DFT results

amorphous phase of In-Ga-Zn-O with 3:1:2 cation stoichiometry, O atom (bonded to 2 In and 2 Zn; 3.49 Å from the defect) at an O vacancy (charge 0; the missing O was bonded to 1 In, 2 Ga and 1 Zn; nearest metals In at 1.7 Å, Ga at 2.0 Å, Zn at 2.1 Å, Ga at 2.2 Å and In at 3.7 Å) / LAK on r2SCAN geometries (remark: such values missed their lab check; a learned potential made the glass; it may ionize in a larger cell) / electric quadrupole coupling constant C_Q of the O-17 nucleus: -1.64 MHz
isolated F⁰–Br⁰ atom pair, lowest state identified, atoms colliding head-on, vs. initial relative kinetic energy / scalar-relativistic Hartree-Fock (remark: not checked against measurements) / r_min(E = 1000 eV): 0.4302 Å / r_min(E = 3000 eV): 0.2809 Å
pristine Mo(110), bis(ethylcyclopentadienyl)ruthenium adsorbed on a full inhibitor layer of acetylacetone (enol) (bound by Hacac → C5H7O2* + ½ H2; 3.3 per nm²), 10 Pa gas pressure, 1.54 nm² cell / transition-state theory on r2SCAN+rVV10 (remark: not checked against measurements; with estimated vibrations) / log10 θ_eq of the intact molecule at 250 °C, neglecting reactions: -8.7
CO₂ on an a-Si₃N₄ slab with 4.3 NH₂ and 4.3 NH per nm², molecularly adsorbed at 0.86 per nm² / rev-vdW-DF2//r2SCAN+rVV10 (remark: not checked against measurements; one small patch, and a learned potential made the glass; the surface is metastable, as it has a lower form; at best metastable, as a reacted form is lower in r2SCAN+rVV10) / E_ad (negative values indicate attraction to the surface): -0.38 eV
InGaZnO₄ (amorphous, quench rate = 270 K/ps), O atom (bonded to 3 In and 1 Ga; 3.53 Å from the defect) at an O vacancy (charge 0; the missing O was bonded to 1 In, 1 Ga and 1 Zn; nearest metals Zn at 1.3 Å, Ga at 2.0 Å, In at 2.4 Å, Ga at 3.2 Å and Ga at 3.5 Å) / r²SCAN (remark: such values missed their lab check; a learned potential made the glass) / electric quadrupole coupling constant C_Q of the O-17 nucleus: 2.93 MHz / EFG asymmetry parameter η: 0.65
bare TiN(100), reaction [C4H9S]* + Ru(EtCp)2 → EtCp* + [C4H9S]Ru(EtCp) (Ru(EtCp)2 = bis(ethylcyclopentadienyl)ruthenium) at a full inhibitor layer of butanethiol (bound by BuSH → C4H9S* + ½ H2; 5.6 per nm²), 1.78 nm² cell / optB88-vdW//r2SCAN+rVV10 (remark: not checked against measurements; from a constrained structure, not a true saddle; its electronic state is in doubt; the reference layer relaxed to a lower form) / activation energy E_a referenced to the adsorbed state: 7.81 eV
alpha-Al2O3 (R-3c), interstitial F, with the pure elements as reservoirs / rev-vdW-DF2 with HSE06 band edges (remark: a lower state may be missing; not checked against measurements) / formation energy with the Fermi level at midgap: 1.31 eV / q minimizing the formation energy E_f(q) at E_F = E_g/2 above the VBM: -1 e
elementary step CH₂CHCCH₂O* + * → CHCHCCH₂O* + H* on Ru(101̄1) / r2SCAN+rVV10//rev-vdW-DF2 (remark: not checked against measurements) / reaction energy relative to isolated adsorbed species, without coadsorbate interactions: -0.28 eV
gas-phase reaction CuBr2 → CuBr + Br / a collision-limit estimate on r2SCAN-D4//PBE0-D3(BJ) (remark: not checked against measurements) / upper bound on log10(k∞/s⁻¹) at 200 °C: -13.2 / upper bound on log10(k∞/s⁻¹) at 300 °C: -8.0 / upper bound on log10(k∞/s⁻¹) at 400 °C: -4.4
reaction Pt(cyclo[CH2CH2CHCHCH2CHCHCH])* → Pt* + cyclo[CH2CH2CHCHCH2CHCHCH]* on Si-terminated PtSi(011) (axes b < a < c) / RPBE//rev-vdW-DF2 (remark: this method puts whole depositions too far uphill; the surface itself rearranges) / reaction energy relative to isolated adsorbed species, without coadsorbate interactions: 0.81 eV
vacuum-separated ZrO₂ (100) slab containing 6 cation planes and constructed from the non-centrosymmetric orthorhombic structure (space group Pca2_1), polar axis along c, 2 O per surface replaced by 2 F each, per 26 Å² cell / one-shot HSE06 on r2SCAN+rVV10 orbitals and geometries (remark: not checked against measurements; the k-mesh can miss a band edge) / average ionization potential of the two surfaces: 10.23 eV / electron affinity E_vac − E_C (avg. of both sides): 4.47 eV / calculated VBM–CBM gap (counting any surface states): 5.76 eV
the reaction SiClN(CH3)2* → N(CH3)2* + SiCl* on Si-terminated TiSi(210) (axes b < c < a) / r2SCAN+rVV10//rev-vdW-DF2 (remark: the same calculation in rev-vdW-DF2 missed its lab check; the saddle has no imaginary mode on a rigid slab) / activation barrier relative to the adsorbed reactant: 1.18 eV
gaseous CoCl, name: cobalt monochloride / ωB97M-V//ωB97X-D3(BJ) / GS spin multiplicity: 3
a free-standing (111) film of 5 cation layers cut from polar orthorhombic (Pca21) HfO2, polar axis c, at +3% biaxial strain, bare / r2SCAN+rVV10 (remark: the same calculation in HSE06 missed its lab check; the k-mesh can miss a band edge) / ionization energy from the bulk VBM at the positive polar surface: 6.73 eV / ionisation energy from the bulk band edge (polarisation's negative face): 7.54 eV
F-covered monoclinic ZrO₂(1̄11), 18.0 F atoms/nm², reaction Zr* + 4 F* → Zr vacancy + ZrF4(g) at a top Zr atom (originally bonded to already come out onto the surface, 6.4 Å from its site, and has 6 F), 1.33 nm² supercell with the surface rebuilt / ωB97M-V//r2SCAN+rVV10 (remark: not checked against measurements; the surface has many rebuilt forms, and lower ones may exist; the surface is metastable, as it has a lower form) / desorption energy of the etching product: 2.53 eV
a (111) superlattice of perovskite SrTiO3 and SrSnO3, 1 and 1 cation planes in turn, stress-free, space group P21/c, pseudocubic axes a ≤ b ≤ c, single domain at 0 K and fixed strain / r2SCAN+rVV10 with PBEsol's Born charges and ε∞ (remark: this method missed its lab check; omits the quantum motion that keeps real SrTiO3 non-polar) / average static dielectric constant: 28.5 / total (electronic + ionic) out-of-plane dielectric constant: 27.0 / a-axis static dielectric constant: 28.4 / static dielectric constant along b: 28.5 / zero-frequency relative permittivity for E ∥ c: 28.5